rutile iron(II) fluoride, double counting: following, kelvin: 600; PBEsol+DMFT at 600 K; magnetic-ion character at the poorer band edge in DMFT, set to 0 if gapless or if a wide band determines the gap: 0.0 %
orthorhombic Ni$_{3}$O$_{4}$ [#65], transition: Néel; r2SCAN+U fit to orders; T_N^MF (total-energy mapping): 407 K; paramagnetic Curie temperature θ$_{p}$ by total-energy mapping of magnetic orders: -426 K; magnon bandwidth from energy mapping: 111 meV; spin-wave velocity v$_{sw}$ from exchange constants fitted to different magnetic orders: 39.9 km/s
spinel LiRh$_{2}$O$_{4}$; r2SCAN meta-GGA; density: 6.03 g/cm3; decomposition energy (negative if stable): 11 meV/atom; cohesion energy: 4.63 eV atom⁻¹; density of states at the Fermi level: 0.55 per eV per atom
Li2CoOSe [I4/mmm]; a study of an altermagnet's splitting in HSE06 (with r2SCAN's k-mesh correction); average altermagnetic spin splitting (HSE06): 0.041 eV